## bulk ZnO (P63mc) in which scandium occupies 2.78% of the zinc positions (impurity density 1.2×10²¹ cm⁻³), neutral dopants on a regular lattice, r2SCAN cell of the dopant-free crystal, SOC off
r²SCAN results
remark: not checked against measurements
Fermi energy EF above the conduction-band minimum (CBM): 1.186 eV

## non-crystalline SiO2 with 4.1 surface OH groups per square nanometer, reaction C6H12BO3* + H* → C6H13BO3 at a full inhibitor layer of pinacolborane (bound by HBpin + H* → BC6H12O2* + H2; 2.8 per nm²), 1.45 nm² of surface per supercell
rev-vdW-DF2//r2SCAN+rVV10 results
remark: r2SCAN+rVV10 missed its lab check on layers' densities and losses; one patch of a glass that a learned potential made; the reference surface relaxed to a lower form; the slab has a lower form
activation energy barrier: 1.62 eV
E_rxn, adsorbed final state: 1.28 eV
reaction energy with products at infinite separation: 1.91 eV
desorption energy of the gaseous by-product: 0.63 eV

## gaseous GaHF, name: fluorohydridogallium
r2SCAN-D4//ωB97X-D3(BJ) results
remark: not checked against measurements
vertical ionization energy: 9.19 eV
adiabatic ionization potential: 8.08 eV
vertical electron affinity: 1.23 eV
electron affinity E(optimized neutral) − E(optimized anion): 1.60 eV
anion VDE: 1.85 eV

## amorphous In-Ga-Zn oxide (In:Ga:Zn = 3:1:2), In atom (bonded to 6 O; 2.88 Å from the defect) at interstitial H (charge -1; as a hydroxyl; nearest metals Zn at 2.3 Å, Zn at 2.5 Å, In at 2.6 Å, In at 2.6 Å and In at 2.9 Å)
LAK on r2SCAN geometries results
remark: such values missed their lab check, which had only other elements; a learned potential made the glass; it may ionize in a larger cell; metals trap two of the electrons, and in HSE06 such forms are almost never as stable as charge +1; the sign means little, as η is near 1
QCC C_Q for In-115: -282 MHz